Mo3Si5C8 (R3m) by MACE-MPA-0 (machine-learned potential) -> B_0 179 GPa
SnSi8C (Cm) by DFT-PBEsol -> B_0 95 GPa
Y2Sc2BiTe3 (Cmmm) by DFT-r2SCAN -> B_0 63 GPa
TaVSi (Pnma) by PET-OMat-S (machine-learned potential) -> B_0 198 GPa
EuZnSbF (P4/nmm) by DFT-PBEsol -> B_0 54 GPa
Rb2BaCd2Se2S2 (Cm) by PET-MAD-S 1.6 (machine-learned potential) -> B_0 18 GPa
Mg2SeIBr (C2/m) by r2SCAN+D3(BJ) -> B_0 26 GPa
Mg3RuPd2InGe2 (Amm2) by PET-OMat-S (machine-learned potential) -> B_0 92 GPa